Computed values

When the reaction C2H5S2* + H* → ethanedithiol at a full inhibitor layer of 1,2-ethanedithiol (bound by ethanedithiol + OH* → C2H5S2* + H2O; 2.7 per nm²) on amorphous Al2O3 with 7.2 OH per nm² (1.11 nm² cell) is calculated with transition-state theory on HSE06-D3(BJ)//r2SCAN+rVV10 (remark: r2SCAN+rVV10 missed its lab check on layers' densities and losses; one patch of a glass that a learned potential made; the reference surface relaxed to a lower form; the slab has a lower form), the Arrhenius activation energy of the forward reaction (250 °C) is 0.28 eV, the log10 of the rate constant of the forward reaction in s⁻¹ (250 °C) is 10.5, the log10 of the reverse rate constant in s⁻¹ (250 °C) is 10.1, the Arrhenius activation energy of desorption of the gaseous product (250 °C) is 1.12 eV and the log10 of the rate constant of desorption of the gaseous product in s⁻¹ (250 °C) is 6.7.